| formula | symmetry | case | method | distance between the Al-N neighbours that the load stretches most (at 28.9% shear strain) [Å] |
|---|---|---|---|---|
| AlN | P63mc | ordered alloy with Si on 1 of 8 N sites, wurtzite structure, neutral Al8N7Si cell of symmetry P3m1, in shear on (10-10) along [-12-10], other stresses relaxed | DFT-r2SCAN | 2.131 |